r2SCAN+rVV10 predicts that a free-standing (100) slab of tetragonal (P42/nmc) ZrO₂ with 8 cation layers (1 oxygen per 37 Å² of each face exchanged for 2 fluorine apiece, indices for lattice parameters 3.6, 3.6 and 5.2 Å) (remark: not checked against measurements; it may have no barrier to the lower form; only metastable) has an average bond length d of surface F atoms with 1 cation neighbor of 1.91 Å, a mean q_Bader of surface F bound to 1 cation of -0.70 e, an average metal–fluorine bond distance for surface F bonded to 2 cations of 2.22 Å, a mean Bader charge of 2-coordinate fluorine at the surface of -0.79 e, an average metal–oxygen bond distance for surface O bonded to 3 cations of 2.11 Å and a mean Bader charge of 3-coordinate oxygen at the surface of -1.30 e.
r2SCAN+rVV10 gives a free-standing (100) slab of tetragonal (P42/nmc) Hf₀.₅Zr₀.₅O₂ with 8 cation layers (top and bottom each with 3 replacement(s) of one O by 2 F per 37 Å² cell, alternating atomic layers of Hf and Zr, (hkl) in the 3.6 × 3.6 × 5.2 Å setting) (remark: not checked against measurements; it may have no barrier to the lower form; only metastable) a mean bond length of F bound to 1 cation (at the face with the lower vacuum level) of 1.89 Å, a mean Bader charge of F bound to 1 cation (at the face with the lower vacuum level) of -0.66 e, a mean M–(μ_2-F) bond distance on the face with the lower vacuum energy level of 2.18 Å, an average net charge from Bader partitioning for fluorine bonded to 2 cations at the surface with the lower vacuum energy level of -0.76 e, a mean M–(μ_3-F) bond distance on the face with the lower vacuum energy level of 2.21 Å and an average net charge from Bader partitioning for fluorine bonded to 3 cations at the surface with the lower vacuum energy level of -0.76 e.